Computed values

| Crystal | Symmetry | System | Functional | Result |
|---|---|---|---|---|
| CoNi2Ge | P4/mmm | - | PBEsol+DMFT | maximum long-time d-shell magnetic moment in the paramagnetic phase 0.486 Bohr magnetons; largest instantaneous d-shell magnetic moment 1.465 Bohr magnetons; quasiparticle mass enhancement 1/Z 1.715 |
| TiWO4 | C2/m | on the lattice of TiVO4 | PBEsol+DMFT | maximum long-time d-shell magnetic moment in the paramagnetic phase 0.116 Bohr magnetons; largest instantaneous d-shell magnetic moment 1.277 Bohr magnetons; quasiparticle mass enhancement 1/Z 1.096 |
| AlCo<sub>2</sub>Fe | Fm-3m | - | PBEsol+DMFT | maximum long-time d-shell magnetic moment in the paramagnetic phase 2.557 Bohr magnetons; largest instantaneous d-shell magnetic moment 2.770 Bohr magnetons |
| HfS<sub>6</sub>Ti<sub>2</sub> | C2/m | - | PBEsol+DMFT | maximum long-time d-shell magnetic moment in the paramagnetic phase 0.031 Bohr magnetons; largest instantaneous d-shell magnetic moment 1.400 Bohr magnetons |
| MnZnGa4O8 | F-43m | +2% biaxial strain in the (111) plane, other dimensions held | PBEsol+DMFT | maximum long-time d-shell magnetic moment in the paramagnetic phase 4.845 Bohr magnetons; largest instantaneous d-shell magnetic moment 4.861 Bohr magnetons |
| MoNbSe<sub>8</sub>Ti<sub>2</sub> | Cm | - | PBEsol+DMFT | maximum long-time d-shell magnetic moment in the paramagnetic phase 0.354 Bohr magnetons; largest instantaneous d-shell magnetic moment 1.810 Bohr magnetons; quasiparticle mass enhancement 1/Z 1.216 |
| B2 CoSi | - | +0.8% uniaxial strain along [001] | PBEsol+DMFT | maximum long-time d-shell magnetic moment in the paramagnetic phase 0.268 Bohr magnetons; largest instantaneous d-shell magnetic moment 1.316 Bohr magnetons; quasiparticle mass enhancement 1/Z 1.468 |
| MnNiRhTa | I-4m2 | +1.5% uniaxial strain along [001] | PBEsol+DMFT | maximum long-time d-shell magnetic moment in the paramagnetic phase 2.474 Bohr magnetons; largest instantaneous d-shell magnetic moment 2.933 Bohr magnetons |
| Br<sub>3</sub>FeH<sub>4</sub>N | P6<sub>3</sub> | - | PBEsol+DMFT | maximum long-time d-shell magnetic moment in the paramagnetic phase 3.869 Bohr magnetons; largest instantaneous d-shell magnetic moment 3.887 Bohr magnetons |
| Ni<sub>3</sub>Sb | P6<sub>3</sub>/mmc | - | PBEsol+DMFT | maximum long-time d-shell magnetic moment in the paramagnetic phase 0.087 Bohr magnetons; largest instantaneous d-shell magnetic moment 0.975 Bohr magnetons; quasiparticle mass enhancement 1/Z 1.510 |
| Al<sub>3</sub>Mn<sub>2</sub>Ru | P4/mmm | - | PBEsol+DMFT | maximum long-time d-shell magnetic moment in the paramagnetic phase 2.254 Bohr magnetons; largest instantaneous d-shell magnetic moment 2.748 Bohr magnetons |
| K2MnI6 | Fm-3m | - | PBEsol+DMFT | maximum long-time d-shell magnetic moment in the paramagnetic phase 3.769 Bohr magnetons; largest instantaneous d-shell magnetic moment 3.934 Bohr magnetons |
| Mg<sub>2</sub>MnN<sub>3</sub> | P-1 | - | PBEsol+DMFT | maximum long-time d-shell magnetic moment in the paramagnetic phase 0.804 Bohr magnetons; largest instantaneous d-shell magnetic moment 1.956 Bohr magnetons; quasiparticle mass enhancement 1/Z 2.103 |
| BaFeO<sub>6</sub>S | P312 | - | PBEsol+DMFT | maximum long-time d-shell magnetic moment in the paramagnetic phase 2.052 Bohr magnetons; largest instantaneous d-shell magnetic moment 2.350 Bohr magnetons |
| BeCu<sub>3</sub>S<sub>4</sub> | P-43m | - | PBEsol+DMFT | maximum long-time d-shell magnetic moment in the paramagnetic phase 0.012 Bohr magnetons; largest instantaneous d-shell magnetic moment 0.384 Bohr magnetons; quasiparticle mass enhancement 1/Z 1.004 |
| MnPt<sub>7</sub> | I4/mmm | - | PBEsol+DMFT | maximum long-time d-shell magnetic moment in the paramagnetic phase 4.116 Bohr magnetons; largest instantaneous d-shell magnetic moment 4.200 Bohr magnetons |
| TiW3S4Se4 | P3m1 | - | PBEsol+DMFT | maximum long-time d-shell magnetic moment in the paramagnetic phase 0.051 Bohr magnetons; largest instantaneous d-shell magnetic moment 1.491 Bohr magnetons; quasiparticle mass enhancement 1/Z 1.063 |
| Hf2VS2Se4 | P-3m1 | -0.8% uniaxial strain along [0001] | PBEsol+DMFT | maximum long-time d-shell magnetic moment in the paramagnetic phase 1.003 Bohr magnetons; largest instantaneous d-shell magnetic moment 1.996 Bohr magnetons; quasiparticle mass enhancement 1/Z 1.950 |
| GePdS<sub>2</sub>Se | C2/m | - | PBEsol+DMFT | maximum long-time d-shell magnetic moment in the paramagnetic phase 0.000 Bohr magnetons; largest instantaneous d-shell magnetic moment 0.813 Bohr magnetons |
| Ag<sub>8</sub>V | I4/mmm | - | PBEsol+DMFT | maximum long-time d-shell magnetic moment in the paramagnetic phase 3.533 Bohr magnetons; largest instantaneous d-shell magnetic moment 3.655 Bohr magnetons |
| W3VSe8 | P-6m2 | +0.8% biaxial strain in the (10-10) plane | PBEsol+DMFT | maximum long-time d-shell magnetic moment in the paramagnetic phase 0.598 Bohr magnetons; largest instantaneous d-shell magnetic moment 1.886 Bohr magnetons; quasiparticle mass enhancement 1/Z 1.543 |
| CoPt | P-3m1 | on the lattice of CoNi | PBEsol+DMFT | maximum long-time d-shell magnetic moment in the paramagnetic phase 0.755 Bohr magnetons; largest instantaneous d-shell magnetic moment 1.580 Bohr magnetons; quasiparticle mass enhancement 1/Z 1.859 |
| CoFe6 | R-3m | - | PBEsol+DMFT | maximum long-time d-shell magnetic moment in the paramagnetic phase 0.666 Bohr magnetons; largest instantaneous d-shell magnetic moment 1.930 Bohr magnetons; quasiparticle mass enhancement 1/Z 1.845 |
| δ-NNb | - | - | PBEsol+DMFT | maximum long-time d-shell magnetic moment in the paramagnetic phase 0.087 Bohr magnetons; largest instantaneous d-shell magnetic moment 1.592 Bohr magnetons; quasiparticle mass enhancement 1/Z 1.113 |